Compound & Space group & System & Method & Formation energy [eV/atom] \\
\hline
OsMn₂Si & F-43m & - & WC & -0.3 \\
Mn₅B₆ & Cmmm & spins ferromagnetic & r2SCAN & -0.4 \\